## B1 RbH, V(Rb), in equilibrium with the phases into which the crystal would decompose
r2SCAN+rVV10 with HSE06 band edges results
remark: further charges may be stable
midgap formation energy: 1.96 eV

## La2MgGeO6 in R-3, N(O), in the growth that favours it most
r2SCAN with HSE06 band edges results
midgap formation energy: 2.00 eV

## C2H9BKN in P2_1/c, V(C), site 4e at 0.35 0.19 0.96, in equilibrium with the phases into which the crystal would decompose
r2SCAN+rVV10 with HSE06 band edges results
midgap formation energy: 0.45 eV

## Sr2Zn2As3 in C2/m, Se(As), site 4i at 0.35 0 0.71, in the growth that favours it most
r2SCAN with HSE06 band edges results
midgap formation energy: 1.34 eV